{"compound": "ordered GaAs0.8Sb0.2", "space_group": "I-4m2, tetragonal", "system": "neutral Ga vacancy defect (v_Ga) (site 3 of 3), 30-atom supercell, referenced to the pure elements", "method": "r²SCAN", "formation enthalpy [eV]": 2.58}